Simulation summary

Task: estimate the r²SCAN ΔSCF on r²SCAN+rVV10 geometries result for a Sn atom (in ClSn; bonded to Cl, and to Ta of the surface) of reacted SnCl4 (split into Cl2Sn (on Ta) and 2 × Cl (on Ta)) on distorted, bare (100) slab of cubic TaN (coverage = 0.65/nm2) (remark: its lab check passed, but had no case like this; the thin slab distorts; the surface is metastable, as it has a lower form; the slab is probably too thin, so it may be 0.4 eV off; its calibration, in a metal, may not carry over; other products may be lower).
Answer: core-level Sn 3d5/2 binding energy (from the Fermi level, calibrated to one measured line) 485.67 eV